Calculated properties

formula & space group & case & method & directionally averaged hole effective mass (harmonic mean) [m_e] & E_strain [meV atom⁻¹] & stress along the uniaxial loading direction (positive for tension) [GPa] \\
\hline
InGaP2 & Cm & +1.5% uniaxial strain along [100], other dimensions held & PBE & 0.164 & 1.912 & 1.798 \\